[PBEsol] NaCu2VS4 [P-42m], +2.4% uniaxial deformation along [110]: energy relative to the unstrained cell = 1.931 meV/atom, uniaxial stress, positive in tension = 1.140 GPa
[GFN1-xTB (tight binding)] Ga4AlBAs6 [P3m1], +1% biaxial strain in the (11-20) plane: energy relative to the unstrained cell = 1.671 meV/atom, mean in-plane stress, positive in tension = 1.207 GPa
[rigid-ion Morse (force field)] barium zincate [P3121], (10-10) plane strained biaxially by -0.8%: energy relative to the unstrained cell = 0.694 meV/atom, mean in-plane stress, positive in tension = -0.817 GPa
[r2SCAN] PdIn [Pm-3m], +1.5% biaxial strain in the (111) plane (remark: doubtful): energy relative to the unstrained cell = 4.187 meV/atom
[MACE-MPA-0 (machine-learned potential)] Na2VS2F [C2/m], strained +1.12% in shear between [010] and [100]: energy relative to the unstrained cell = 0.182 meV/atom, shear stress = 0.323 GPa
[r2SCAN] Zn7S5SeTe [R3m], +1.5% uniaxial deformation along [0001]: energy relative to the unstrained cell = 1.589 meV/atom, uniaxial stress, positive in tension = 1.713 GPa
[MACE-MPA-0 (machine-learned potential)] Sc3S [Cmcm], +3% uniaxial deformation along [010]: energy relative to the unstrained cell = 3.135 meV/atom, uniaxial stress, positive in tension = 1.689 GPa
[r²SCAN+D3(BJ)] C8H7BrO2 [P-1], (001) plane strained biaxially by +1%: energy relative to the unstrained cell = 0.110 meV/atom, mean in-plane stress, positive in tension = 0.150 GPa